First-principles data

Crystal  Case  Method  Remark  Mean length of the stretching bonds [Å]  Cartesian force constant between the bond's two atoms (along the bond) [eV/Å²]
amorphous SiO₂ surface carrying 4.1 × 10¹⁴ OH/cm²  band of the C-H stretch of CH bonded to two C and Hf (5 modes per cell) at the reacting site after the step O-H* + (O)2Hf(C5H5)(NMe2)* → (O)3Hf(C5H5)* + HNMe2 (earlier: HfCp(NMe2)3 binds at O-H and loses NMe2 as HNMe2, then the grafted group loses NMe2 as HNMe2 to another O-H), 1.5 nm² surface cell  r²SCAN+rVV10  one small patch, and a learned potential made the glass; the product may have lower forms  1.081  33.8